Computed values

Calculations on Pnma SrSnO3(001) on F-43m CdS(110) with r2SCAN+rVV10 with HSE06 band edges yield a valence band lineup (SrSnO3 measured from CdS) of -1.34 eV and a conduction band lineup (SrSnO3 measured from CdS) of 0.127 eV.
Calculations on P6/mmm Li3N(10-10) on R-3m KPrO2(10-14) with r2SCAN+rVV10 with HSE06 band edges (remark: 4f levels left out) yield a valence band lineup (Li3N measured from KPrO2) of 1.93 eV and a conduction band lineup (Li3N measured from KPrO2) of -1.09 eV.
With r2SCAN+rVV10 with HSE06 band edges, we obtain for C2/c LuNbO4(110) on P42/mnm ZnF2(100) a valence band lineup (LuNbO4 measured from ZnF2) of 2.54 eV and a conduction band lineup (LuNbO4 measured from ZnF2) of 1.59 eV.
With r2SCAN+rVV10 with HSE06 band edges, we obtain for a cubic barium oxide (100)/hexagonal copper aluminum oxide (10-10) stack a valence band lineup (BaO measured from CuAlO2) of 0.699 eV and a conduction band lineup (BaO measured from CuAlO2) of 0.422 eV.